| Formula | Symmetry | System | Method | Remark | ⁷⁵As isotropic hyperfine coupling constant a_iso [MHz] | ⁷⁵As dipolar hyperfine coupling A_dip (A∥ = A_iso + 2A_dip) [MHz] |
|---|---|---|---|---|---|---|
| zinc-blende GaAs | F-43m | vacancy of As next to interstitial H, charge +1, spin 1/2, about Cs symmetry, nucleus: As with 4 Ga at 2.45 Å, 6.22 Å from the atom with the most spin | PBEsol on HSE06 geometries | this charge is never the stable one; the isotropic part lacks core polarization; in a test radical the isotropic part was over 25% off the all-electron value | 54.7 | 4.81 |